* clean Mo(110) surface, surface Mo atom (bonded to 10 Mo, and to Cl of the adsorbate; level with the adsorbate-free surface's top heavy atom; one of 8 alike) beside reacted MoCl5 (split into ClMo (on Mo) and 4 × Cl (on Mo)), coverage 0.89 per nm²: PBEsol ΔSCF on r2SCAN+rVV10 geometries (remark: its lab check passed, but had no case like this; other products may be lower) BE(Mo 3d5/2) relative to the Fermi edge with single-line experimental calibration 227.63 eV, binding energy offset of the molybdenum 3d5/2 photoemission peak from the substrate's own peak -0.26 eV